First-principles data

Task: estimate the hybrid DFT (HSE06) result for Al replacing Hf in hafnium dioxide [Pca2_1] (charge 0, spin 1/2, about C1 symmetry, nucleus: Hf with 7 O at 2.04 to 2.27 Å, 3.69 Å from the atom with the most spin) (remark: a lower, rearranged state exists; the electron may be partly the host's own; the isotropic part lacks core polarization).
Answer: ¹⁷⁷Hf principal hyperfine coupling constant (smallest in magnitude) -3.71 MHz, principal component of A(¹⁷⁷Hf) with the second-largest magnitude -4.00 MHz and largest-magnitude principal value of the ¹⁷⁷Hf hyperfine tensor -4.07 MHz